Simulation summary

compound & space group & system & theory & remark & phonon thermal conductivity at 200 K [W/mK] & phonon thermal conductivity at 400 K [W/mK] & phonon thermal conductivity at 600 K [W/mK] \\
\hline
4H-SiC & P6$_3$mc & Y substitutional on Si, polytype 4H, cubic (k) Si site, charge state -1, N$_{def}$ = 1E20 cm^-3, direction-averaged, carrier scattering of phonons omitted & PBEsol (partly with r2SCAN force constants) + T-matrix and Boltzmann transport & the same calculation in r2SCAN missed its lab check on dopants that give free carriers; the defect's scattering is probably a little low; from a small supercell, whose images affect the defect strongly & 221 & 115 & 81.2 \\
zinc-blende AlAs & F-43m & Zr on Al's site, charge +1, no free-carrier scattering, 1e20 defects/cm³ & PBEsol (partly with r2SCAN force constants) + T-matrix and Boltzmann transport & the same calculation in r2SCAN missed its lab check on dopants that give free carriers; the defect's scattering is probably a little low & 35.3 & 20.9 & 15.0 \\
wurtzite GaN & P63mc & interstitial Al, charge +3, no free-carrier scattering, 1e20 defects/cm³, averaged over directions & HSE06 (partly with r2SCAN force constants) + T-matrix and Boltzmann transport & the same calculation in r2SCAN missed its lab check on dopants that give free carriers; the defect's scattering is probably a little low & 113 & 62.2 & 46.2 \\
alpha-Ga2O3 & R-3c & Mo on Ga's site, charge +3, no free-carrier scattering, 1e20 defects/cm³, averaged over directions & HSE06 (partly with r2SCAN force constants) + T-matrix and Boltzmann transport & the same calculation in r2SCAN missed its lab check on dopants that give free carriers; the defect's scattering is probably a little low; the change in the bonds probably reaches beyond the atoms calculated & 18.7 & 9.28 & 6.37 \\
wurtzite AlN & P6$_3$mc & Gd substitutional on Al, charge state 0, defect concentration 1×10²⁰ cm⁻³, orientational average & r2SCAN + T-matrix and Boltzmann transport & this method missed its lab check & 142 & 93.8 & 69.8 \\
zinc-blende AlP & F-43m & interstitial Cu, charge +1, no free-carrier scattering, 1e20 defects/cm³ & r2SCAN + T-matrix and Boltzmann transport & this method missed its lab check on dopants that give free carriers; the defect's scattering is probably a little low & 67.2 & 38.2 & 27.1 \\
zinc-blende GaAs & - & S substitutional on As, charge state +1, free-carrier scattering neglected, defect concentration 1 × 10²⁰ cm⁻³ & r2SCAN + T-matrix and Boltzmann transport & this method missed its lab check on dopants that give free carriers; the defect's scattering is probably a little low & 55.1 & 26.9 & 17.4 \\
cubic diamond (C) & - & substitutional Ce, charge state +2, free-carrier scattering neglected, defect concentration 1 × 10²⁰ cm⁻³ & PBEsol (partly with r2SCAN force constants) + T-matrix and Boltzmann transport & the same calculation in r2SCAN missed its lab check on dopants that give free carriers; from a small supercell, whose images affect the defect strongly & 504 & 349 & 323 \\
monoclinic HfO$_2$ & P2$_1$/c & vacancy on O's site, O site, CN = 4, q = +2, N$_{def}$ = 1e20 cm^-3, no phonon-carrier scattering, directional avg. & PBEsol (partly with r2SCAN force constants) + T-matrix and Boltzmann transport & the same calculation in r2SCAN missed its lab check on dopants that give free carriers; the defect's scattering is probably a little low; the host's anharmonic force constants fit less well than usual; a lower structure may have been missed; this charge state may not be the stable one & 15.1 & 8.00 & 5.65 \\
ZnInGaO4 & R3m & B on Ga's site, ordered model, charge +2, B relaxed off the site, no free-carrier scattering, 1e20 defects/cm³, averaged over directions & PBEsol (partly with r2SCAN force constants) + T-matrix and Boltzmann transport & the same calculation in r2SCAN missed its lab check on dopants that give free carriers; the defect's scattering is probably a little low; the real, disordered material conducts heat much less well & 23.5 & 12.0 & 8.13 \\
corundum (Al$_2$O$_3$) & - & Be substitutional on Al, off-centre Be configuration, q = +3, n$_{def}$ = 1 × 10^20 cm^-3, phonon–electron scattering omitted, directional avg. & r2SCAN + T-matrix and Boltzmann transport & this method missed its lab check on dopants that give free carriers; the defect's scattering is probably a little low & 47.7 & 21.7 & 14.8 \\
diamond-cubic Ge & Fd-3m & Se on Ge's site, charge +1, 1 unpaired electron, no free-carrier scattering, 1e20 defects/cm³ & PBEsol (partly with r2SCAN force constants) + T-matrix and Boltzmann transport & the same calculation in r2SCAN missed its lab check on dopants that give free carriers; leaves out scattering by the defect's spin or reorientation; from a small supercell, whose images affect the defect strongly; the host's gap nearly or wholly closes in this functional; sensitive to a small gap between the defect's levels & 49.9 & 27.0 & 18.2 \\